With GGA-PBEsol, we obtain for trigonal BaSr2Hg3 in P-3m1, trigonal a bulk resistivity × MFP, c direction of 16.17 10⁻¹⁶ Ω m² and an energy of mixing ΔE_mix (reference states: SrHg and BaHg, both in space group Pm-3m) of 4.834 meV per atom. With GGA-PBEsol, we obtain for rhombohedral NiAl in R-3m, rhombohedral a bulk resistivity × MFP, c direction of 7.271 10⁻¹⁶ Ω m². With LAK, we obtain for AlCu in P4/mmm a bulk resistivity × MFP, c direction of 7.630 10⁻¹⁶ Ω m². With GGA-PBEsol, we obtain for TiNi in P4/mmm a bulk resistivity × MFP, c direction of 4.931 10⁻¹⁶ Ω m².